## Si dangling bond back-bonded to three O atoms near the SiO2/Si(111) interface, 4.8 Å into the amorphous SiO2 from interface 2, total charge 0, reaction: Si• + H2 → Si-H + H
r2SCAN+rVV10 results
remark: one path at one site in one model; the same calculation in HSE06 missed its lab check
forward activation energy: 0.35 eV
reverse barrier: 0.16 eV
ΔE_rxn: 0.19 eV

## adsorbed CFC(O)O on Ir(111)
RPBE//rev-vdW-DF2 results
remark: the same calculation in rev-vdW-DF2 missed its lab check
formation energy ΔEf with respect to gaseous H2O, CH4, HF and H2: 4.95 eV

## Al [Fm-3m], Cu-O pair (Cu on Al's site and interstitial O), 108-site supercell, 3.33 Å apart, sharing 2 host neighbours, O beside 4 Al
r²SCAN results
remark: not checked against measurements; may not be converged with the k-mesh
pair binding energy (positive when binding is favorable): 0.029 eV

## Mo(110)/a-Al2O3/Mo(110) stack with 6.2 extra O atoms per nm², O atom (bonded to 3 Al at 1.74 to 1.92 Å; 3.1 Å from the defect's centre; 3.5 Å into the amorphous Al2O3 from the electrode's outer plane) at interstitial N (1.3 Å outside the electrode's outer plane) in a stack
PBEsol ΔSCF on r2SCAN geometries results
remark: atoms' shifts narrowly missed their lab check; one small model of the interface; the stack has a lower, rebuilt form; includes a wider rearrangement of the stack; the oxide's binding energies are probably too high
O 1s binding energy relative to the Fermi level, calibrated to one measured line: 531.66 eV